Simulation summary

orthorhombic beryllium mercury zinc selenide BeHgZnSe3 [Imm2] | GLLB-SC | calculated electronic band gap 1.52 eV